molybdenum disilicide (MoSi2) (space group I4/mmm), La(Mo) defect, chemical-potential range limited by precipitation of the pure elements or by vacancies forming spontaneously, without other compounds as competing phases / RPBE on r2SCAN geometries (remark: not checked against measurements; may not be converged with the cell's size) / dissolution energy of La from bulk La (Mo-rich) 6.40 eV / dissolution energy of La from bulk La (Si-rich) 5.02 eV
zirconium nitride (ZrN) (space group Fm-3m), compressive loading in the [100] direction, uniaxial stress state / RPBE (remark: not checked against measurements; in r2SCAN an instability sets in before the peak) / ideal compressive strength σc (first local maximum in true stress) 313.9 GPa / engineering compression strain ε_peak corresponding to the peak stress 22.8 %